formula	case	functional	⁶⁷Zn quadrupolar coupling constant C$_{Q}$ [MHz]	N↑ − N↓ in the atom's Voronoi cell [electrons]
wurtzite ZnO	iridium-for-zinc substitution, charge 0, spin 3/2, about C3v symmetry, nucleus: Zn with 4 O at 1.96 to 1.98 Å, 3.26 Å from the atom with the most spin, mean of 6 alike	DD-PBE0 on HSE06 geometries	-3.22	0.008